First-principles data

When the tin–hydrogen complex (Sn_{Ga}–H_{i}) in GaN (charge +1, spin 1/2, about Cs symmetry, nucleus: Ga with 4 N at 1.93 to 1.95 Å, 3.27 Å from the atom with the most spin, mean of 2 alike) is calculated with HSE06 (remark: this charge is never the stable one; the isotropic part lacks core polarization), the ⁶⁹Ga isotropic hyperfine coupling is 31.9 MHz and the b(⁶⁹Ga) (axial hf term, A∥ = a + 2b) is 3.07 MHz.
When an isolated 0.39 nm thick (111) slab of TaC [Fm-3m] (3 atomic layers, both faces Ta-terminated, 300 K, current along [1-21]) is calculated with PBEsol on rescaled r2SCAN geometries (remark: not checked against measurements), the ballistic conductance per unit width at E − EF = -0.2 eV is 6.44 G₀/nm, the ballistic conductance per unit width at E − EF = -0.1 eV is 5.83 G₀/nm, the ballistic conductance per unit width at E − EF = +0.1 eV is 5.30 G₀/nm and the ballistic conductance per unit width at E − EF = +0.2 eV is 4.54 G₀/nm.
When ZrO2:(Sr,Mo) in the polar Pca2₁ phase, on 3.12% and 3.12% of cation sites respectively (stress-free, one quasi-random Zr30SrMoO64 cell) is calculated with HSE06 on r2SCAN+rVV10 geometries (remark: not checked against measurements), the calculated electronic band gap (counting any defect levels) is 3.1 eV.
We ran HSE06 on r2SCAN geometries on an O atom (bonded to 3 In and 1 Ga; 1.79 Å from the defect) at an O vacancy (charge +2; the missing O was bonded to 4 In; nearest metals In at 2.1 Å, In at 2.2 Å, In at 2.4 Å, In at 2.7 Å and In at 3.2 Å) in amorphous In-Ga-O with In:Ga = 2:1 (remark: such values missed their lab check; a learned potential made the glass) and found that its NQCC C_Q for ¹⁷O is 2.27 MHz.
When the reaction SiH3(NiPr2) → SiH3* + NiPr2* (dissociative adsorption) on clean Ta(110) (1.23 nm² cell) is calculated with r2SCAN+rVV10, the net Bader charge of the reacting Ta atom at the saddle point is 0.53 e, the net Bader charge of the reacting Si atom at the saddle point is 1.25 e and the net Bader charge of the reacting N atom at the saddle point is -1.20 e.
When the gas-phase silylation Hf(N(CH3)2)3Cp + Si2H6 → Hf(N(CH3)2)2(SiH3)Cp + SiH3N(CH3)2 is calculated with r2SCAN-D4//ωB97X-D3(BJ) (remark: not checked against measurements), the enthalpy of activation at 298 K (singlet pathway, from separated reactants) is 81.6 kJ/mol.
We ran ωB97M-V/C-PCM//B3LYP-D4 on the aqueous-phase reaction of HF2⁻ with Si(SiH3)(OH)2-SiH3 (Si cluster model) that breaks the Si-Si bond (4 further explicit waters, etchant at 1 mol/L, associative path) (remark: this method missed its lab check) and found that its Gibbs free energy barrier at 25 °C (largest rise from the reactants or any preceding minimum) is 42.7 kJ/mol and its log₁₀(k_TST/s⁻¹) per bond (25 °C, [etchant] = 1 M) is 5.3.
When a Si vacancy near the interface of SiO2 on the (1-100) face of 4H-SiC (2.1 Å into the 4H-SiC from interface 2, at a site bonded to 4 C) is calculated with r2SCAN (remark: one site in one model; a metastable level in HSE06; the defect moves or rebonds away from this site; includes a wider rearrangement of the stack; the same calculation in HSE06 missed its lab check), the thermodynamic transition level ε(0/-1) relative to the 4H-SiC valence band maximum is 2.22 eV.